Computed values

Al4Pd2Sc3 (C2/m, no. 12) | DFT (r2SCAN) | density of states at the Fermi level: 0.42 per eV per atom